DFT results

Measurements on AuAl2 (α) find a formation enthalpy of -126.4 kJ/mol. According to AM05, trigonal AuAl₂ (purple gold) in P3̄m1 has a formation energy per atom of -0.2 eV/atom. According to DFT (PBEsol), tetragonal Mn₂La₂O₃Se₂ in I4/mmm (FM) has a net spin moment of 0.9 μB/atom.